| crystal | system | method | remark | stable charge from the valence band maximum to the conduction band minimum of GaN [e] |
|---|---|---|---|---|
| H interstitial defect near the HfO<sub>2</sub>–GaN(0001) interface | 1.1 Å into the amorphous HfO2 from interface 1, the Ga face, (0001), of GaN against HfO2, bonded to 1 O at charge +1, bonded to 1 Ga + 1 Hf at charge -1 | r2SCAN meta-GGA | one site in one model; shallow levels aren't counted | 1 |